DFT results

yttrium chromium manganese oxide Y<sub>2</sub>CrMnO<sub>6</sub> in P2<sub>1</sub>/c by DFT (PBEsol) (remark: not the ground state) => magnetization M 0.7 Bohr magnetons per atom
(101) U<sub>2</sub>O<sub>2</sub>Te surface in I4/mmm, 7.4 Å thick layer by DFT (PBEsol) => magnetization M 1.2 Bohr magnetons per atom
Co3PdNi3 in I4mm by DFT (r2SCAN) => magnetization M 1.2 Bohr magnetons per atom
(110) intermetallic TaRhCoZn surface in F-43m, 4.2 Å thick layer by DFT (PBEsol) => magnetization M 0.0 Bohr magnetons per atom
(110) intermetallic FePt<sub>5</sub>Zn<sub>4</sub> surface in P4/mmm, 6.0 Å thick layer by DFT (r2SCAN) => magnetization M 0.4 Bohr magnetons per atom
Ir2CoNi, (100) film, about 7 Å thick, with Fe for the outermost Co by DFT (r2SCAN) (remark: doubtful) => magnetization M 0.9 Bohr magnetons per atom
TiCoAl in P-62m, (10-10) surface, 13.9 Å film by DFT (r2SCAN) (remark: doubtful: the cells may differ in a second way, such as a distortion that only some of them made, so their differences needn't come from the stated change) => magnetization M 0.2 Bohr magnetons per atom
intermetallic CrPd<sub>2</sub>Au in P4/mmm by optB88-vdW => magnetization M 0.9 Bohr magnetons per atom